Simulation summary

At the ωB97X-D3(BJ) level, the gas-phase abstraction Ti(N(CH3)2)3Cp + H → Ti(CH3NCH2)(N(CH3)2)2Cp + H2 shows a 298 K reaction entropy at 1 bar of 23.1 J/(mol K) and a zero-point vibrational energy contribution to the heat of reaction of -7.2 kJ/mol.

At the r2SCAN with HSE06 band edges level, Se on N's site in beta-Si3N4 in P63/m (on the 2c site with 3 Si neighbours at a mean 1.73 Å, in the growth that favours it most, with chemical potentials relative to the elements of -0.77 eV for Se and -2.23 eV for N) (remark: not converged with the cell's size; not checked against measurements) shows an E_f(q = +2, E_F = E_VBM) of 1.12 eV, an E_f(q = +1, E_F = E_VBM) of 1.65 eV, an E_f(q = 0, E_F = E_VBM) of 5.54 eV, an E_f(q = -1, E_F = E_VBM) of 9.24 eV and a defect formation energy E^f for a mid-gap Fermi level of 4.53 eV.

At the rev-vdW-DF2//r2SCAN+rVV10 level, SiMe4 adsorbed on AlN(0001), with NH2 on three in four of the top Al atoms and NH3 on the rest (intact molecule, surface coverage 1.00 nm^-2) (remark: not checked against measurements; the slab has an unscreened polarization field) shows a ΔE_ads (negative means binding) of -0.31 eV.

According to r2SCAN, a zirconium substitutional on yttrium in cubic Y2O3 in Ia-3, cubic (Y site (6 × O, 2.25–2.33 Å), q = +1) has a mean QTAIM charge q(O) of 4 atoms 2.1 Å from the centre of the defect of -1.44 e, a mean QTAIM charge q(O) of 2 atoms 2.2 Å from the centre of the defect of -1.44 e, a mean QTAIM charge q(Y) of 6 atoms 3.5 Å from the centre of the defect of 2.20 e, a mean QTAIM charge q(O) of 2 atoms 4.0 Å from the centre of the defect of -1.47 e and a QTAIM charge of a single Y atom 4.0 Å away from the defect centre of 2.21 e.

At the HSE06 level, vanadium- and nitrogen-doped tetragonal HfO2 (space group P42/nmc) with V on 3.12% of the cation sites and N on 1.56% of the anion sites (no applied stress, one SQS realization with cell contents Hf31VO63N) (remark: the same calculation in r2SCAN+rVV10 missed its lab check; the tetragonal cell is distorted, and is tetragonal only on average) shows a mean static relative permittivity at constant strain of 27.2, a lowest eigenvalue of the clamped static dielectric tensor of 17.9, an intermediate principal low-frequency dielectric constant at constant strain, ionic plus electronic of 29.8 and a maximum principal static dielectric constant, strain-clamped of 34.0.

At the HSE06 + Boltzmann transport with a constant mean free path level, LiIrIn2 in Fm-3m (r2SCAN structure) (remark: not checked against measurements) shows a [ρ(B) − ρ(0)]/ρ(0) (orbital, B ⊥ J, mean of three axes, Bλ = 100 T nm) of 0.36 %, a [ρ(B) − ρ(0)]/ρ(0) (orbital, B ⊥ J, mean of three axes, Bλ = 1000 T nm) of 14 %, a longitudinal orbital MR (three-axis average, field × mean free path = 100 T nm) of 0.29 % and a longitudinal orbital MR (three-axis average, field × mean free path = 1000 T nm) of 10 %.

According to DD-r2SCAN, a technetium substitutional on hafnium in monoclinic HfO2 (net magnetization 1 μB (q = -4), 0 μB (q = -5)) (remark: one charge is never the lowest (negative U); the host also self-traps holes; such values missed their lab check) has an emission bandwidth at 0 K for hole capture by a center of charge -5 of 0.48 eV.

At the RPBE on rescaled r2SCAN geometries level, a self-supporting film (orientation (10-10), thickness 0.84 nm) of hexagonal MoP in P-6m2, hexagonal (non-symmetric slab, 6 layers of atoms, phosphorus-terminated upper face decorated with ordered chlorine adatoms at an areal density of 9.7 nm⁻²) (remark: not checked against measurements; the adsorbed atoms are so close that they probably repel and overlap) shows a chlorine adsorption energy ΔE_ads per adatom (referenced to ½ Cl2, negative if favorable, without zero-point correction) of -0.84 eV.